PBEsol ΔSCF on r2SCAN+rVV10 geometries gives a C atom (in C9H23HfN3; bonded to 2 H, N and C; one of 2 alike) of the adsorbed product of the step O-Hf(NEtMe)3* + H → O-Hf(NEtMe)2(NMeCHMe)* + H2 (earlier: Hf(NEtMe)4 binds at O-H and loses NEtMe as HNEtMe) on (101) surface of α-cristobalite SiO2 with a single-silanol density of 4.9 nm⁻² (adsorbate coverage of 0.61 per nm²) (remark: not checked against measurements; the product may have lower forms) a C 1s BE shift from C with 2 H, N and C as bonded neighbors in TEMAH vapor of -0.35 eV.